| Crystal | Case | Theory | Remark | lg(r_net / s⁻¹) per site, competing pathways excluded, T = 150 °C | lg(r_net / s⁻¹) per site, competing pathways excluded, T = 250 °C | lg(r_net / s⁻¹) per site, competing pathways excluded, T = 350 °C |
|---|---|---|---|---|---|---|
| bare Ru(0001) | reaction Hf(NMe2)4 → Hf(NMe2)3* + NMe2* (Hf(NMe2)4 = tetrakis(dimethylamido)hafnium) at a full inhibitor layer of butylamine (bound by BuNH2 → C4H10N* + ½ H2; 2.5 per nm²), 1.57 nm² cell, gas at 10 Pa | transition-state theory on optB88-vdW//r2SCAN+rVV10 | not checked against measurements; from a constrained structure, not a true saddle; the final products' energy is unknown; the inhibitors move aside, over an unknown barrier; with estimated vibrations | -28.0 | -23.9 | -21.1 |